DFT results

RaBa2Cu2O5 [Cmcm]
functional: r2SCANh
band gap calculated with the r2SCANh hybrid functional: 2.13 eV

Gd2Mn2O7 [Fd-3m]
functional: r2SCANh
band gap calculated with the r2SCANh hybrid functional: 2.38 eV
ΔEg (smallest vertical gap minus band gap, r²SCANh): 0.05 eV